Simulation summary

TlSbHf2O6 (Amm2) was studied in PBEsol, where its formation energy equals -2.58 eV/atom.
NbMnFe4 (P-6m2) was studied in PBE (remark: doubtful: it includes the strain energy of another functional's geometry), where its formation energy equals -0.02 eV/atom.
Zr3NiSi4 (Pm) was studied in revPBE (remark: doubtful: it includes the strain energy of another functional's geometry), where its formation energy equals -0.61 eV/atom.
Within revPBE, LaBrCl2 (Pm) (remark: doubtful: it includes the strain energy of another functional's geometry) is found to have a formation energy of -2.20 eV/atom.